Task: estimate the rev-vdW-DF2 result for CdGeCl$_{4}$ (C2/m, No. 12).
Answer: average Cl-site bond length (3 nearest neighbors) 2.677 Å